First-principles data

compound	symmetry	system	functional	remark	result
monoclinic ZrO2	P2_1/c	complex of a hafnium dopant on a zirconium site and a niobium dopant on a zirconium site (HfZr–NbZr), charge -1, spin 1, about C1 symmetry, nucleus: Zr with 7 O at 2.07 to 2.26 Å, 3.43 Å from the atom with the most spin	HSE06 hybrid DFT	not checked against measurements	⁹¹Zr nuclear quadrupole coupling constant (NQCC) -20.6 MHz; ηQ 0.39
ordered Hf0.5Zr0.5O2	Pc	complex of a scandium dopant on a hafnium site and a strontium dopant on a hafnium site (ScHf–SrHf), polar orthorhombic phase, Hf and Zr in alternate (001) planes, charge 0, spin 1/2, about C1 symmetry, nucleus: Zr with 7 O at 2.02 to 2.32 Å, 2.12 Å from the atom with the most spin	HSE06 hybrid DFT	a lower, rearranged state exists	⁹¹Zr nuclear quadrupole coupling constant (NQCC) -23.3 MHz; ηQ 0.15; net spin within the atom's Voronoi cell -0.013 electrons; site-projected net spin of s character (PAW sphere) -0.003 electrons; d-orbital spin population in the atom's PAW sphere -0.010 electrons